Calculated properties

Q: What does HSE06 give for Mg2NiPd in #225 (remark: doubtful: a missing or small moment may come from starting with too little spin, or none; without LO-TO splitting)?
A: The highest phonon wavenumber at q = 0 (without LO–TO splitting) is 302 cm⁻¹.